Calculated properties

| compound | system | theory | remark | result |
|---|---|---|---|---|
| interstitial H atom close to the interface of amorphous HfO2 with single-layer WSe2 | z = 4.0 Å into a-HfO2 (z = 0 at interface 1), nearest bonded atoms 1 O at q = +1 and 2 Hf at q = -1 | r2SCAN+rVV10 | one site in one model; the same calculation in HSE06 missed its lab check | transition level above valence band of monolayer WSe2 (+1/-1) 0.84 eV |
| vacant O site near the amorphous Al2O3/monolayer WSe2 interface | 4-coordinated site (all Al) in amorphous Al2O3, 5.8 Å away from interface 1 | TASK | one site in one model; one charge is only metastable; an unsure charge correction; a lower structure may be missing; the same calculation in HSE06 missed its lab check | transition level above valence band of monolayer WSe2 (+2/+1) 2.75 eV; transition level above valence band of monolayer WSe2 (+2/0) 1.96 eV |